First-principles data

compound, space group, method, energy of the FM state above the lowest magnetic order (collinear or noncollinear) [meV per magnetic atom]
perovskite lutetium nickelate, "Pnma, orthorhombic", r2SCAN, 0.0